DFT results

[PBEsol] antipolar orthorhombic (Pbca) ZrO2 where Ge occupies 6.25% of the cation sites and uncompensated vacancies occupy 3.12% of the O sites, stress-free, one quasi-random Zr30Ge2O62 cell (remark: not checked against measurements): shortest edge of the pseudocubic cell = 5.013 Å, middle edge of the pseudocubic cell = 5.096 Å, longest edge of the pseudocubic cell = 5.257 Å
[r²SCAN] P42/nmc tetragonal HfO2 containing 6.25% titanium on the metal sites, clamped to the polar phase's (001) plane at 0% biaxial strain, in its own lowest orientation, one quasi-random Hf30Ti2O64 cell (remark: not checked against measurements; the tetragonal cell is distorted, and is tetragonal only on average): shortest edge of the pseudocubic cell = 5.011 Å, middle edge of the pseudocubic cell = 5.098 Å, longest edge of the pseudocubic cell = 5.242 Å
[PBEsol] monoclinic (P21/c) HfO2 with Si on 6.25% of the cation sites, clamped to the polar phase's (001) plane at +3% biaxial strain, in its own lowest orientation, one quasi-random Hf30Si2O64 cell (remark: not checked against measurements): shortest edge of the pseudocubic cell = 5.061 Å, middle edge of the pseudocubic cell = 5.137 Å, longest edge of the pseudocubic cell = 5.423 Å
[r²SCAN] charge-compensated La-doped tetragonal HfO2 (P42/nmc) with La on 6.25% of cation sites and vacancies on 1.56% of O sites, clamped to the polar phase's (111) plane at -2% biaxial strain, in its own lowest orientation, one quasi-random Hf30La2O63 cell (remark: not checked against measurements; the tetragonal cell is distorted, and is tetragonal only on average): shortest edge of the pseudocubic cell = 5.100 Å, middle edge of the pseudocubic cell = 5.118 Å, longest edge of the pseudocubic cell = 5.174 Å
[PBEsol] monoclinic (P21/c) ZrO2 with La on 6.25% of the cation sites and compensating vacancies on 1.56% of the O sites, clamped to the polar phase's (001) plane at +1% biaxial strain, in its own lowest orientation, one quasi-random Zr30La2O63 cell (remark: not checked against measurements): shortest edge of the pseudocubic cell = 5.127 Å, middle edge of the pseudocubic cell = 5.265 Å, longest edge of the pseudocubic cell = 5.337 Å
[PBEsol] polar orthorhombic (Pca21) ZrO2 with Si on 6.25% of the cation sites, clamped to the polar phase's (111) plane at -1% biaxial strain, in its own lowest orientation, one quasi-random Zr30Si2O64 cell (remark: not checked against measurements): shortest edge of the pseudocubic cell = 5.022 Å, middle edge of the pseudocubic cell = 5.030 Å, longest edge of the pseudocubic cell = 5.265 Å
[r²SCAN+rVV10] Hf0.5Zr0.5O2:Ge (6.25 cat%) in the monoclinic P21/c phase, clamped to the polar phase's (111) plane at 0% biaxial strain, in its own lowest orientation, one quasi-random Hf15Zr15Ge2O64 cell (remark: not checked against measurements; the monoclinic phase is strongly distorted): shortest edge of the pseudocubic cell = 5.056 Å, middle edge of the pseudocubic cell = 5.159 Å, longest edge of the pseudocubic cell = 5.387 Å
[LDA] P42/nmc tetragonal Hf0.5Zr0.5O2 containing 6.25% cerium on the metal sites, clamped to the polar phase's (001) plane at -1% biaxial strain, in its own lowest orientation, one quasi-random Hf15Zr15Ce2O64 cell (remark: not checked against measurements): shortest edge of the pseudocubic cell = 4.974 Å, middle edge of the pseudocubic cell = 5.056 Å, longest edge of the pseudocubic cell = 5.163 Å